optB88-vdW run on monoclinic Cl8 Sc1 Ta1 [P2], (001)-plane biaxial strain: +1% finished: V/N = 26.4 Å³/atom
PBE run on Ba2OSe [P3m1] finished: V/N = 37.0 Å³/atom